Computed values

When Y2AlSi2 [Immm] is calculated with DFT-r2SCAN, the bulk modulus K is 92 GPa.

When La3Ru [Pnma] is calculated with DFT-r2SCAN, the bulk modulus K is 38 GPa.

We ran r²SCAN+U on Cu7Mn11O24 [P1] and found that its bulk modulus K is 164 GPa.

When Mg4ZnSe5 [P21] is calculated with r²SCAN+rVV10, the bulk modulus K is 54 GPa.

We ran DFT-r2SCAN on Mg6FeO8 [Fm-3m] and found that its bulk modulus K is 149 GPa.

When LiCaAlN2 [P21/c] is calculated with DFT-r2SCAN, the bulk modulus K is 118 GPa.

When Ga2AlP3 [I-4m2] is calculated with DFT-r2SCAN, the bulk modulus K is 89 GPa.

We ran DFT-r2SCAN on Ca2PbAlF9 [P-1] and found that its bulk modulus K is 63 GPa.

We ran r²SCAN+rVV10 on CdZnGe2Sb4 [I-4] and found that its bulk modulus K is 52 GPa.

We ran r²SCAN+rVV10 on AgCuGa2Te2Se2 [C2] and found that its bulk modulus K is 59 GPa.

When K2ZnGe2O6 [C2221] is calculated with DFT-r2SCAN, the bulk modulus K is 49 GPa.

When Ti6C5 [C2/m] is calculated with r²SCAN+rVV10, the bulk modulus K is 219 GPa.

When TiMn8Ni9Al18 [C2/m] is calculated with DFT-r2SCAN, the bulk modulus K is 123 GPa.

When Cu2VO3(AsO4) [Cm] is calculated with r²SCAN+U+rVV10, the bulk modulus K is 105 GPa.

When Sc5TaC4 [C2/m] is calculated with r²SCAN+rVV10, the bulk modulus K is 135 GPa.

We ran DFT-PBEsol on LaAuSb2 [P4/nmm] and found that its bulk modulus K is 75 GPa.